First-principles data

According to RPBE, the (01-12) surface of NiPt3Al6 in P3m1 has a RPBE adsorption energy of C of 3.12 eV, a RPBE adsorption energy of O of -0.63 eV and a RPBE adsorption energy of C relative to that of O of 3.75 eV.